Stillinger-Weber (force field) gives Hg8Se2Te3S3 (Pm) a lowest optical phonon frequency at Γ (imaginary shown as negative) of 26.68 cm-1.
DFT (LDA) predicts that Mo2SSe2Te (P3m1) ((0001) plane strained biaxially by +1.5%, remaining dimensions unchanged) has a lowest optical phonon frequency at Γ (imaginary shown as negative) of 26.05 cm-1.
PET-OMat-S (machine-learned potential) predicts that L12-ordered AgCu3 (under biaxial strain of -2% in the (001) plane) has a lowest optical phonon frequency at Γ (imaginary shown as negative) of 112.3 cm-1.
PBE+D3(BJ) predicts that RbK5I6 (rubidium potassium iodide) (C2/m) has a lowest optical phonon frequency at Γ (imaginary shown as negative) of 36.12 cm-1.
DFT-PBEsol gives rutile hafnium(IV) oxide (P42/mnm) (under biaxial strain of -0.8% in the (001) plane) a lowest optical phonon frequency at Γ (imaginary shown as negative) of 95.60 cm-1, a relative permittivity ε_r (electronic contribution, averaged over directions) of 4.736, a n_avg (long-wavelength limit, mean over directions) of 2.176 and a signed birefringence (n_ε − n_ω) of 0.135. Experimentally, unstrained HfO2 (phase not stated) has an electronic permittivity of 4 (from refractive index squared) and a refractive index of 1.95 (infrared).
PET-OMat-S (machine-learned potential) predicts that a sheet of MoSTe has a lowest optical phonon frequency at Γ (imaginary shown as negative) of 157.2 cm-1.
PET-OMAD-S (machine-learned potential) predicts that Al2In2AsSb3 (Pmm2) has a lowest optical phonon frequency at Γ (imaginary shown as negative) of 40.15 cm-1.
PET-OMat-S (machine-learned potential) gives Sn2NP (R-3m) a lowest optical phonon frequency at Γ (imaginary shown as negative) of -99.09 cm-1.
Stillinger-Weber (force field) gives Cd5Hg5S2Se8 (Cm) a lowest optical phonon frequency at Γ (imaginary shown as negative) of 32.58 cm-1.
MACE-MPA-0 (machine-learned potential) predicts that MgRuO3 (magnesium ruthenium oxide) (C2/c) has a lowest optical phonon frequency at Γ (imaginary shown as negative) of 53.20 cm-1.
DFT-PBE gives rock-salt calcium monosulfide ((001) plane strained biaxially by +1.5%, remaining dimensions unchanged) a lowest optical phonon frequency at Γ (imaginary shown as negative) of 192.1 cm-1, a relative permittivity ε_r (electronic contribution, averaged over directions) of 4.963, a n_avg (long-wavelength limit, mean over directions) of 2.228 and a signed birefringence (n_ε − n_ω) of 0.009.
PBEsol+D3(BJ) gives β-GaSe (P63/mmc) (+1.6% biaxial strain in the (0001) plane) a lowest optical phonon frequency at Γ (imaginary shown as negative) of 25.78 cm-1.
GFN1-xTB (tight binding) gives SiGe5 (I-4m2) (at 1.5 GPa) a lowest optical phonon frequency at Γ (imaginary shown as negative) of 58.10 cm-1.
SevenNet-0 (machine-learned potential) gives a sheet of NiO a lowest optical phonon frequency at Γ (imaginary shown as negative) of 56.85 cm-1.
PET-MAD-S 1.6 (machine-learned potential) gives B3AlP3Sb (Amm2) a lowest optical phonon frequency at Γ (imaginary shown as negative) of 77.50 cm-1.
DFT-PBEsol predicts that LiBiSe2 (lithium bismuth selenide) (R-3m) has a lowest optical phonon frequency at Γ (imaginary shown as negative) of 70.47 cm-1.